Simulation summary

| Crystal | Case | Theory | Remark | Result |
|---|---|---|---|---|
| ferroelectric orthorhombic hafnium oxide | C–Y complex (C_O–Y_Hf), in its lowest form at each charge | DD-r2SCAN | the supercell may bias an open shell's anisotropy; not checked against measurements | biaxial strain coefficient of the formation energy, (001) plane, tensile strain positive, charge state q = 0 -409 meV/%; formation energy change per unit tensile strain under [100] uniaxial stress, defect charge 0 -142 meV/% |
| α-alumina | C–Ge complex (C_O–Ge_Al), in its lowest form at each charge | DFT (r2SCAN) | the supercell may bias an open shell's anisotropy; not checked against measurements | biaxial strain coefficient of the formation energy, (001) plane, tensile strain positive, charge state q = 0 -198 meV/%; lowest slope of formation energy vs. tensile strain among defect orientations, uniaxial stress along [100], charge 0 -87 meV/%; dE_f/dε for uniaxial stress ∥ [100] (ε > 0 in tension, q = 0, max. over orientations) -54 meV/% |